Calculated properties

compound	method	result
monoclinic NbAs2(001)/orthorhombic K2S3(110) junction	r2SCAN+rVV10	shortest distance across the interface 2.36 Å; interface dipole 0.72 eV
tetragonal TiAlN2(001) [rock salt (100)]/cubic Y3Al5O12(110) junction	r2SCAN+rVV10	shortest distance across the interface 1.78 Å
cubic V3Sb(100)/t-ZrO2(001) junction	r2SCAN+rVV10	shortest distance across the interface 1.91 Å; interface dipole -0.86 eV
P63/mmc Hf(10-10) on P2/c MgWO4(010)	r2SCAN+rVV10	shortest distance across the interface 2.07 Å; interface dipole 0.32 eV
cubic Ti2C(110)/cubic C(110) junction	r2SCAN+rVV10	shortest distance across the interface 2.00 Å
Fm-3m Yb(100) on I4/mcm Ba3SiO5(001)	r2SCAN+rVV10	shortest distance across the interface 2.17 Å; interface dipole 3.03 eV
antifluorite Rh2P(111)/apatite Ca5P3O12F(11-20) junction	r2SCAN+rVV10	shortest distance across the interface 2.15 Å; interface dipole 1.10 eV
Fm-3m Al(110) on Pnma Ca3AsN(100)	r2SCAN+rVV10	shortest distance across the interface 1.87 Å; interface dipole 2.72 eV
cubic Ir(100)/cubic ZnTe(100) junction	r2SCAN+rVV10	shortest distance across the interface 2.53 Å; interface dipole -0.29 eV
body-centered cubic Nb(100)/rhombohedral CaMgC2O6(10-14) junction	r2SCAN+rVV10	shortest distance across the interface 2.13 Å; interface dipole 0.86 eV
Fm-3m CoSi2(110) on Pm-3m LaAlO3(110)	r2SCAN+rVV10	shortest distance across the interface 1.72 Å; interface dipole 1.70 eV
tetragonal Zr3Ge(110)/hexagonal WS2(0001) junction	r2SCAN+rVV10	shortest distance across the interface 2.47 Å; interface dipole -0.75 eV